Calculated properties

formula  case  functional  remark  RMS field spread σB of the whole In, Ga and H EPR hyperfine pattern about its center of gravity [mT]  rms width of the whole ESR spectrum from In, Ga and H hyperfine coupling with the dominant nucleus omitted [mT]  spin participation ratio (as a fraction of a cell of about 170 atoms)
amorphous InGaZnO₄ (a-InGaZnO₄)  O vacancy (charge +1; the missing O was bonded to 3 In and 1 Zn; nearest metals Zn at 1.8 Å, In at 2.2 Å, In at 2.4 Å, In at 2.5 Å and Zn at 3.0 Å)  HSE06 on r²SCAN geometries  not checked against measurements; a learned potential made the glass; this form is never the stable one in HSE06  79.0  14.7  0.059